Computed values

Compound	Symmetry	Case	Functional	Result
Cu	Fm-3m	pair of substitutional Al and P atoms on the Cu sublattice, cell with 108 lattice sites, actual separation 3.65 Å, nominal site separation 3.57 Å, 4 mutual host neighbours	r2SCAN	V_rel(pair) − ΣV_rel(isolated defects) 0.2 Å³; largest displacement among the host lattice atoms 0.03 Å; QTAIM atomic charge q(Al) 1.74 e; minimum Al-Cu distance 2.53 Å; off-center displacement of Al 0.05 Å; QTAIM atomic charge q(P) -0.57 e
Al	Fm-3m	H-O pair (interstitial H and interstitial O), 108-site supercell, 3.43 Å apart, sharing no host neighbours, H beside 4 Al, O beside 4 Al	r2SCAN	V_rel(pair) − ΣV_rel(isolated defects) 0.0 Å³; largest displacement among the host lattice atoms 0.15 Å; QTAIM atomic charge q(H) -1.16 e; minimum H-Al distance 1.84 Å; QTAIM atomic charge q(O) -1.86 e; minimum O-Al distance 1.87 Å
Al2Cu	I4/mcm	interstitial C paired with Ti substituting for Al, θ phase structure, 96-site supercell, 2.07 Å apart, sharing 3 host neighbours, C beside 4 Al	r2SCAN	V_rel(pair) − ΣV_rel(isolated defects) -0.7 Å³; largest displacement among the host lattice atoms 0.50 Å; QTAIM atomic charge q(Ti) 1.36 e; minimum Ti-Cu distance 2.69 Å; off-center displacement of Ti 0.39 Å; QTAIM atomic charge q(C) -2.65 e